Calculated properties

HSE06 on r²SCAN geometries run on amorphous In-Ga-Zn oxide (In:Ga:Zn = 2:3:1), O atom (bonded to 2 Ga and 1 Zn; 2.66 Å from the defect) at an O vacancy with one H 2.0 Å away (charge -1; as H on metal; the missing O was bonded to 1 In and 2 Ga; the metals nearest to the vacant site are In at 1.5 Å, Ga at 2.0 Å, Ga at 2.6 Å, Zn at 3.3 Å and Ga at 3.4 Å) (remark: such values missed their lab check; a learned potential made the glass; it may ionize in a larger cell; metals trap two of the electrons, and in HSE06 such forms are almost never as stable as charge +1) finished: ¹⁷O NMR quadrupolar coupling parameter C_Q = 5.79 MHz
rev-vdW-DF2 run on surface reaction SiH3CH3_ad → SiH2CH3_ad + H_ad on Si-terminated MoSi2(112) (tetragonal phase) in the presence of 12.1 coadsorbed O per nm², A = 1.24 nm² (remark: the layer has a lower arrangement that the search missed; the surface itself rearranges; may include a further rebuilding of the surface) finished: length of the breaking Si-H bond in the transition state = 1.85 Å, ν_imag of the transition state (magnitude, slab frozen) = 491 cm^-1, net adsorbate charge at the transition state from Bader analysis = -0.23 e, ZPE(TS) − ZPE(reactant state) = -0.09 eV
r²SCAN+rVV10 run on Nb2O5 with an amorphous structure, reaction Nb-O + H2S → Nb-SH + H-O of one molecule with one Nb-O bond, state: pre-reaction complex, site: one bond selected for low TS energy, length: 2.01 Å, attacked Nb neighbours: 5 O, leaving O neighbours: 2 Nb, bond angle at leaving O: 151° (remark: a learned potential made the glass; other bonds change too) finished: Bader charge on Nb at the site of attack = 2.82 e, Bader charge on the leaving O atom = -1.09 e, Bader charge q of the S from the incoming molecule = 0.07 e, Bader charge q(H) of the transferred atom = 0.04 e
HSE06 run on cubic Y2O3 [No. 206], vanadium replacing yttrium, lowest formation energy configuration for each q (remark: the supercell may bias an open shell's anisotropy; not checked against measurements) finished: variation in defect formation energy with Fermi level at the top of the valence band, charge state +1, isotropic volume change of -1.5% = -207 meV, variation in defect formation energy with Fermi level at the top of the valence band, charge state +1, isotropic volume change of +1.5% = 189 meV, formation energy shift for q = +1 at EF = EV under -2% in-plane biaxial strain on (001), energetically preferred orientation = -290 meV, formation energy shift for q = +1 at EF = EV under +2% in-plane biaxial strain on (001), energetically preferred orientation = 246 meV, E_form(ε = -1%) − E_form(ε = 0), uniaxial σ ∥ [110], q = +1, EF = EV, lowest-energy orientation = -58 meV, E_form(ε = +1%) − E_form(ε = 0), uniaxial σ ∥ [110], q = +1, EF = EV, lowest-energy orientation = 50 meV
HSE06 run on N replacing O near the interface of an amorphous HfO2 layer on amorphous InGaZn4O7, 5.5 Å deep in the a-HfO2 layer measured from interface 2, bonded to 4 Hf (remark: one site in one model) finished: integrated spin density in charge state +2 = 1 μB, shortest bond length of the N atom, to O, charge state +2 = 1.353 Å, intrinsic atomic orbital (IAO) partial charge of N in charge state +2 = -0.37 e, largest Hirshfeld-projected spin on any one atom, an N atom, charge state +2 = 0.63 μB
r2SCAN run on Ti at the Σ5 (210)[001] symmetric tilt grain boundary in bcc W, substituting on the most open W site, one solute atom per 0.90 nm² (remark: this method missed its lab check) finished: segregation energy from substitutional solution in bulk tungsten (negative when the solute is bound) = -0.07 eV
LAK ΔSCF on r²SCAN geometries run on amorphous In-Ga-O with In:Ga = 3:1, nearest metal to an H on metal at an O vacancy holding one H (charge -1; with two electrons trapped on metals) (remark: not checked against measurements; a learned potential made the glass; without the cell's charged background, about 0.2 eV higher per unit of positive charge; most sites may ionize in a larger cell; some sites aren't minima in HSE06; some sites include a lasting rearrangement of the glass; most sites are probably less stable than at charge +1) finished: Ga 2p binding energy minus its mean value in the defect-free film (averaged over 7 Ga sites) = -0.04 eV, minimum Ga 2p core-level binding-energy shift over 7 Ga sites (relative to the Ga mean in the defect-free film) = -0.23 eV, Ga 2p core-level binding energy shift relative to the Ga average in the defect-free film (maximum over 7 sites where the atom is Ga) = 0.23 eV
r²SCAN+rVV10 run on CH4/IrO2(110), clean surface, 0.83 intact molecules per nm² (remark: the thin slab distorts) finished: deformation energy of the surface = 0.08 eV, E_def(adsorbate) = 0.21 eV, interaction energy between the distorted adsorbate and distorted surface = -1.12 eV, nonlocal correlation contribution to the adsorption energy (dispersion) = -0.20 eV, adsorption-induced change in zero-point energy = 0.05 eV, highest-frequency harmonic mode of the adsorbate = 3163 cm^-1
rev-vdW-DF2 on r²SCAN+rVV10 geometries run on OSG network (SiCOH) of composition Si22C22O33H66 with as many CH3 groups as silicon atoms, reaction Si-CH3 + CH3OH → Si-OCH3 + CH4 of one molecule with one Si-CH3 bond, for one 1.85 Å Si–C bond selected for low product energy, attacked Si coordinated by 3 O and 1 C, leaving C by 3 H and 1 Si, at 111°, 111° and 112° to the breaking bond (remark: barely checked against measurements; the glass is a bond-switching model; probably about 0.2 eV too low, to judge by coupled cluster on molecules) finished: relative TS energy ΔETS (w.r.t. the gas-phase reactant and guest-free glass) = 1.66 eV, barrier height from the molecule's lowest-energy configuration adjacent to the bond = 1.60 eV
HSE06 on r²SCAN geometries run on amorphous Ga-Zn-O with Ga:Zn = 1:1, Ga atom (bonded to 5 O; 3.97 Å from the defect) at an O vacancy holding two H (charge 0; as two H on metals; the missing O was bonded to 1 Ga and 2 Zn; nearest metals Ga at 1.8 Å, Zn at 2.0 Å, Zn at 2.1 Å, Zn at 2.8 Å and Zn at 3.7 Å) (remark: such values missed their lab check; a learned potential made the glass) finished: C_Q (e²qQ/h) of ⁷¹Ga = -28.0 MHz
r²SCAN + Landauer transport run on Ta_Si at the Σ5 (310)[001] STGB in fluorite-type CoSi2, 1.12 at/nm² of solute (remark: this method missed its lab check on pure metals' clean boundaries; a lower structure may exist; may not be converged) finished: segregation-induced change in GB specific resistance = 0.13 fΩ m², ASR (area-specific resistance) = 2.48 fΩ m², average electron reflection coefficient = 66.4 %, Landauer conductance per unit area = 0.2673 ×10¹⁵ S/m²
B3LYP-D4/C-PCM run on second intermediate species formed when an aqueous HF2⁻ ion breaks the scandium–oxygen bond of the Sc2O3 model compound ScCl2(H2O)-OSc(OH)2(H2O), 3 further explicit waters, etchant at 1 mol/L, a path on which the metal first binds the new group; at this point: with the bond whole and a new group other than water on the metal finished: length of the Sc–O bond to the leaving group = 2.144 Å